Simulation summary

## amorphous In-Zn mixed oxide with a molar In-to-Zn ratio of 1:3, O atom (bonded to 1 In and 4 Zn; to 1 In and 3 Zn without the defect; 3.74 Å from the defect) at an O vacancy holding one H (charge -1; as H on metal; the missing O was bonded to 1 In and 3 Zn; nearest metals Zn at 1.9 Å, Zn at 2.1 Å, Zn at 2.1 Å, In at 2.2 Å and Zn at 3.1 Å)
r2SCAN results
remark: not checked against measurements; a learned potential made the glass; it may ionize in a larger cell; metals trap two of the electrons, and in HSE06 such forms are almost never as stable as charge +1; without the cell's charged background, about 0.2 eV higher per unit of positive charge; with the core hole its sign may differ
initial-state ΔBE(O 1s) vs. the O mean in the defect-free film: 0.23 eV
change in the atom's initial-state O 1s binding energy on introducing the defect: 0.08 eV

## amorphous In-Ga oxide (In:Ga = 1:2), O atom (bonded to 2 Ga; 2.85 Å from the defect) at interstitial H (charge -1; as H on metal; nearest metals Ga at 1.5 Å, In at 2.7 Å, Ga at 2.8 Å, Ga at 3.5 Å and Ga at 3.6 Å)
HSE06 on r2SCAN geometries results
remark: such values missed their lab check; a learned potential made the glass; usually not the lowest form at this charge; includes a lasting rearrangement of the glass; the sign means little, as η is near 1
oxygen-17 quadrupolar coupling C_Q: 5.17 MHz

## heavily selenium-doped BAs (F-43m, 2.3×10²¹ dopant atoms/cm³ on 6.25% of the arsenic sites), periodic dopants in charge state q = 0, undoped lattice parameters from r2SCAN, w/o SOC
HSE06 on r2SCAN geometries results
remark: not checked against measurements
Fermi energy E_F above the conduction-band minimum (CBM): 0.435 eV

## monoclinic ZrO2 (P21/c), F on O's site next to Nb on Zr's site, charge +1, spin 1/2, on the O site with 3 Zr at a mean 2.09 Å, about C1 symmetry, nucleus: Zr with 7 O at 2.05 to 2.26 Å, 3.4 Å from the atom with the most spin
r2SCAN on HSE06 geometries results
remark: hardly checked against measurements for such a metal; the isotropic part is numerically unsure by about 3 MHz; the isotropic part lacks core polarization; in a test radical the isotropic part was over 25% off the all-electron value
isotropic component of the ⁹¹Zr hyperfine tensor: -9.86 MHz

## reaction MoI4(g) + SiH2Cl2(g) → Mo(SiHCl2)I3(g) + HI(g)
transition-state theory with Eckart tunneling on ωB97M-V//ωB97X-D3(BJ) (ωB97X-V for some structures) results
remark: not checked against measurements
log10(k_∞/cm³ molecule⁻¹ s⁻¹) at 100 °C: -31.2
log10(k_∞/cm³ molecule⁻¹ s⁻¹) at 200 °C: -27.6
log10(k_∞/cm³ molecule⁻¹ s⁻¹) at 300 °C: -25.3
log10(k_∞/cm³ molecule⁻¹ s⁻¹) at 400 °C: -23.6

## thermal MoSi2 ALD (MoOCl4 → Si3H8) on the Si-terminated (10-11) face of hexagonal-phase MoSi2, doses: 10 Pa for 2 s then 100 Pa for 10 s, with 5 s purges
a mean-field microkinetic model on rev-vdW-DF2 (worse than guessing on published processes) results
remark: this model missed its lab check; some by-products' volatility is assumed; saturation is unsure, as dense layers rebuild the surface; no growth of MoSi2; that may be false, as this functional puts deposition too far uphill; the amount may depend on the film's assumed reach
net Mo GPC at 300 °C: -0.028 atoms/nm²
net Si GPC at 300 °C: -0.056 atoms/nm²
net Mo GPC at 400 °C: 0.094 atoms/nm²
net Si GPC at 400 °C: 0.19 atoms/nm²

## structurally distorted (100)-oriented cubic TaN with a bare surface, C atom (bonded to 2 F and C, and to Ta of the surface; C-F 1.37 to 1.47 Å, C-C 1.51 Å, C-surface Ta 2.28 Å) of intact adsorbed hexafluorobutadiene, adsorbed at a surface density of 0.65 × 10¹⁴ per cm²
r2SCAN on r2SCAN+rVV10 geometries results
remark: the thin slab distorts; the surface is metastable, as it has a lower form; at best metastable, as a reacted form is lower
Bader atomic charge q(C) in the electronic ground state: 0.80 e
final-state partial charge on C from Bader analysis, including the charge of the core hole: 0.06 e
screening electrons gained by the adsorbate with the core hole (Bader count, which overstates charge transfer): 0.80

## F diffusion along the Σ5 (001) twist grain boundary in fcc Rh
PBEsol results
remark: the same calculation in r2SCAN missed its lab check
segregation energy relative to the most stable site in bulk Rh (negative = favourable): -1.34 eV

## InN(0001)-(2×2)-In_ad, clean surface, reaction CH4(g) → CH3* + H* (dissociative adsorption; CH3 goes to the In rest atom and H to the In adatom) at an adatom and the nearest rest atom (bare In and bare In), periodic surface cell, 1.30 nm²
HSE06-D3(BJ)//r2SCAN+rVV10 results
remark: r2SCAN+rVV10 missed its lab check on barriers; its electronic state is in doubt; the path was followed in a higher electronic state
activation energy of the reverse reaction: 1.86 eV

## gas-phase ion-pair formation e⁻ + MoCl2(PMe3) → MoCl2⁻ + PMe3⁺ + e⁻
CCSD(T)//ωB97X-D3(BJ) results
remark: not checked against measurements
thermochemical onset at 0 K: 7.20 eV

## HfO2:(Al,W) in the polar Pca2₁ phase, on 12.5% and 6.25% of cation sites respectively, σ = 0, Hf26Al4W2O64 SQS (one configuration), lowest path found for P reversal of 32 f.u., no constraint on the path
HSE06 on r2SCAN+rVV10 geometries results
computed band gap (at the transition state): 3.68 eV

## amorphous In-Ga-Zn oxide (In:Ga:Zn = 1:1:4), Ga atom (bonded to 4 O; 3.70 Å from the defect) at an O vacancy (charge 0; the missing O was bonded to 3 Zn; nearest metals Zn at 1.6 Å, Zn at 1.7 Å, Zn at 2.1 Å, Zn at 3.0 Å and Zn at 3.0 Å)
r2SCAN results
remark: not checked against measurements; a learned potential made the glass; with the core hole its sign may differ
initial-state ΔBE(Ga 1s) vs. the Ga mean in the defect-free film: -0.06 eV
change in the atom's initial-state Ga 1s binding energy on introducing the defect: -0.04 eV

## BN (F-43m), vacancy of B next to interstitial H, charge -1, spin 1/2, about Cs symmetry, nucleus: B with 4 N at 1.53 to 1.58 Å, 1.53 Å from the atom with the most spin, mean of 2 alike
r2SCAN on HSE06 geometries results
¹¹B quadrupolar coupling constant C_Q: 0.42 MHz
N↑ − N↓ in the atom's Voronoi cell: -0.007 electrons

## HfZrO4 (Pc), C on O's site next to Sr on Hf's site, polar orthorhombic phase, Hf and Zr in alternate (001) planes, charge +1, spin 1/2, on the O site with 2 Hf and 2 Zr at a mean 2.19 Å, about C1 symmetry, nucleus: O with 1 C at 1.39 Å, 2 Hf at 2.18 to 2.34 Å and 1 Zr at 2.31 Å, 1.39 Å from the atom with the most spin
r2SCAN on HSE06 geometries results
remark: this charge is never the stable one
¹⁷O quadrupolar coupling constant C_Q: -6.69 MHz
N↑ − N↓ in the atom's Voronoi cell: 0.084 electrons

## free-standing ZrO2 slab (parent phase: polar orthorhombic Pca21, orientation: (111), cation layers: 6), polar axis c, with 1 × (OH⁻ added on the positive face and H⁺ added on the negative face), doped with 1 La for Zr and 1 interstitial H per 46 Å² cell, dopants in the middle layers
one-shot HSE06 on r2SCAN+rVV10 orbitals and geometries results
remark: not checked against measurements; sensitive to the arrangement of H; the k-mesh can miss a band edge
ionization potential E_vac − E_VBM at the positively polarized surface: 7.28 eV
ionization energy of the negative polar surface: 7.00 eV
electron affinity of the positive polar surface: 1.94 eV
electron affinity χ of the negatively poled surface: 1.66 eV
computed band gap (counting any surface states): 5.34 eV

## Pd2Al3 (No. 164), rearranged defect that replaces one Al with C
r2SCAN results
distance of the C defect from the nearest ideal Pd lattice position: 1.00 Å

## B1 MgO, fluorine–vacancy complex (FO–VMg), charge +2, spin 3/2, about C2v symmetry, nucleus: O with 6 Mg at 2.08 to 2.14 Å, 2.93 Å from the atom with the most spin, mean of 4 alike
HSE06 results
remark: HSE06, which gave the structure, may spread the hole too far
¹⁷O A_iso: -0.75 MHz
¹⁷O anisotropic hfi parameter (A∥ − a)/2: -1.85 MHz
¹⁷O quadrupolar coupling constant C_Q: -0.73 MHz
asymmetry parameter η: 0.53
N↑ − N↓ in the atom's Voronoi cell: 0.031 electrons
s-projected spin magnetization within the atom's PAW sphere: 0.001 electrons

## OsAl (No. 221), substitutional silicon on the osmium site (SiOs)
r2SCAN results
remark: not checked against measurements
Si impurity formation energy, referenced to bulk Si and bulk Os: 0.72 eV

## transition state of the gas-phase abstraction Ru(CH2CHCH2)2(cod) + H → Ru(cyclo[CH2CH2CHCHCH2CHCHCH])(CH2CHCH2)2 + H2, doublet path; cod: 1,5-cyclooctadiene
ωB97X-D3(BJ) results
breaking C–H bond length: 1.29 Å
Mayer bond order of the breaking C–H bond: 0.55
incipient H–H bond length: 1.01 Å
Mayer bond-order index for the developing H-H bond: 0.41

## reaction Cu(acac)2* → Cu(acac)* + acac* on Al/Cu-terminated η2-CuAl(001) (axes b < c < a), acac: acetylacetonate
rev-vdW-DF2 results
remark: it probably has a faster way to split
Cu-O bond length in the transition state (breaking bond): 2.88 Å
imaginary frequency of the transition state (magnitude, rigid slab): 45 cm^-1
net adsorbate charge at the transition state from Bader analysis: -1.84 e
zero-point energy contribution to the forward activation barrier: 0.01 eV

## wet chemical oxidation of the Si-Si bond of SiH2(SiH3)-SiH3 (Si cluster model) with aqueous H2SO5, +3 explicit H2O, [preassociated etchant] = 1 M, one-step oxidation
PBE0-D3(BJ)/SMD//B3LYP-D4 results
remark: this method missed its lab check; another saddle is lower in this method
log10 of the pseudo-first-order Eyring rate constant per bond in s⁻¹ at 25 °C and 1 mol/L preassociated etchant: -7.8

## aqueous half-reaction [Ce(NO3)(H2O)8]³⁺ + e⁻ ⇌ [Ce(NO3)(H2O)7]²⁺ + H2O, ligand, in any protonation state: nitrate
ωB97M-V/C-PCM//B3LYP-D4 with no outer waters and a literature proton hydration energy results
remark: the same calculation in ωB97M-V/SMD missed its lab check
standard potential E° vs. SHE: 3.49 V

## Hf(NMe2)4 adsorbed on β-Si3N4(10-10) with 4.5 NH2 and 4.5 NH per nm², 0.76 intact molecules per nm²
ωB97M-V//r2SCAN+rVV10 results
remark: not checked against measurements
adsorption energy (negative if bound): -1.37 eV

## (100)-(2×1) Si0.5Ge0.5 with one Cl on each dimer atom, etch step (*Si)2SiCl2 + Cl(g) → (*Si)SiCl3 + *Si• (Cl• breaking the Si-Si back bond; once the site has reacted with 1 Cl2), Si site with starting neighbours Cl 2.04 Å, Cl 2.06 Å, Si 2.33 Å, Si 2.34 Å, cell area 1.22 nm²
RPBE//r2SCAN+rVV10 results
remark: not checked against measurements; includes the strain of a crowded layer; one random arrangement of the alloy; the path was followed in a higher electronic state; without the halogen atom's spin-orbit coupling
energy change from the separated reactants to the product: -1.44 eV